1. ordered Cd0.25Hg0.75Te (Amm2), Au_{Hg} center (site 1 of 2), site fraction 1/12: PET-MAD-S 1.6 (machine-learned potential) substitution energy E_sub 0.75 eV